Simulation summary

orthorhombic CrAl intermetallic (Imma, No. 74), (110) facet, 6.1 Å slab by r2SCAN (remark: doubtful: it includes the strain energy of another functional's geometry) → surface energy σ 1.80 J/m2
Cu3Ag4AuAl (Cm) by SG4 (remark: doubtful: it includes the strain energy of another functional's geometry) → formation energy per atom -0.02 eV per atom